Computed values

With DFT (r2SCAN), we obtain for the neutral point defect V_Nb (site 1 of 3) in Zr4TaNb3N8 (Amm2) (simulation box of 32 atoms) a density of states within about 0.4 eV of the Fermi level of 0.369 states/eV per atom. With DFT-LDA, we obtain for TaMo2BC (Pmc21) a density of states within about 0.4 eV of the Fermi level of 0.524 states/eV per atom. With N12, we obtain for the point defect Hf_Ti in L21 TiCu2Al (substituted fraction x = 1/8) a substitution energy of -0.08 eV. With SevenNet-0 (machine-learned potential), we obtain for the point defect Mo_Ta (next to 13 Mn and 3 Ta) in TaMn3 (P3m1) (substituted fraction x = 1/9) (remark: not the ground state) a substitution energy of 0.07 eV. With hybrid DFT (HSE06), we obtain for the (001) surface of Mg3MoN3 (Cmcm) (11.1 Å film) a work function of 3.20 eV. Calculations on the (10-10) facet of Mg3VRh4 (R-3m) (3.7 Å slab) with HISS yield a work function of 3.95 eV. Calculations on the neutral point defect O_i in ordered Hf2.5Zr1.5N (C2/c) (simulation box of 40 atoms) with DFT (r2SCAN) yield a density of states within about 0.4 eV of the Fermi level of 0.799 states/eV per atom. Calculations on In3GaSc2P6 (C222) with DFT (r2SCAN) yield a formation energy of -0.62 eV per atom. Calculations on the point defect F_C (site 1 of 3) in moissanite-6H (SiC) (substituted fraction x = 1/24) with DFT (r2SCAN) (remark: doubtful: the cell, or its vacuum, may be too small for this result) yield a theoretical widest gap near the Fermi level of 1.440 eV. When undoped SiC (6H, P63mc) is measured, the band gap is 3.02 eV (indirect). Calculations on the point defect Cu_Zn in ZnIn2S2Se2 (P1) (substituted fraction x = 1/5) with hybrid DFT (HSE06) yield a theoretical widest gap near the Fermi level of 1.191 eV, a theoretical gap between filled and empty levels of 0.758 eV, a net spin moment of the cell of 1 μB and a largest spin moment on one atom of 0.378 μB. With DFT (r2SCAN), we obtain for Ca2NbNi3As4 (C222) a lattice constant a of 5.833 Å, a lattice constant b of 5.846 Å and a lattice constant c of 10.11 Å. With HSE06+D3, we obtain for a 2D sheet of MgI2 (P3m1) (thickness of 4 layers) an electron affinity of 2.56 eV. Calculations on Rb2LiRhBr6 (P-3m1) with DFT (PBEsol) yield a lowest optical phonon at the zone centre (negative if imaginary) of 25.39 cm⁻¹. Calculations on K4AuCuP2 (C2/m) with hybrid DFT (HSE06) yield a volume of 27.4 Å³ per atom. With DFT (r2SCAN), we obtain for the neutral point defect V_Al in a sheet of AlSCl (simulation box of 36 atoms) (remark: doubtful) an ionization energy of 8.25 eV. With DFT (PBEsol), we obtain for the (11-20) facet of CsPtF6 (R-3m) (12.0 Å slab) a surface energy of 0.07 J/m².